We ran HSE on Be on B's site next to Be on B's site in h-BN (space group P63/mmc) (at the measured lattice, charge -1, spin 1/2, about C2 symmetry, nucleus: B with 3 N at 1.41 to 1.47 Å, 3.86 Å from the atom with the most spin, mean of 2 alike) (remark: in a test radical the isotropic part was over 25% off the all-electron value) and found that its principal ¹¹B hyperfine coupling constant of smallest magnitude is 1.10 MHz, its intermediate-magnitude principal value of A(¹¹B) is 1.54 MHz, its largest-magnitude principal value of A(¹¹B) is 4.35 MHz and its core-polarization contribution to the ¹¹B isotropic hyperfine coupling constant is -0.20 MHz.